DFT-HSE06 gives a pair made of H in an interstitial position and substitutional Cl on the C site (H_i–Cl_C) in 4H-carborundum (4H polytype, charge -1, spin 1/2, on the hexagonal site of C, about C1 symmetry, nucleus: C with 4 Si at 1.88 to 1.91 Å, 4.4 Å from the atom with the most spin) a principal ¹³C hyperfine value (smallest in size) of 21.3 MHz, a principal ¹³C hyperfine value (middle in size) of 21.3 MHz, a principal ¹³C hyperfine value (largest in size) of 26.6 MHz and a core-polarization part of the isotropic ¹³C hyperfine coupling of -1.37 MHz.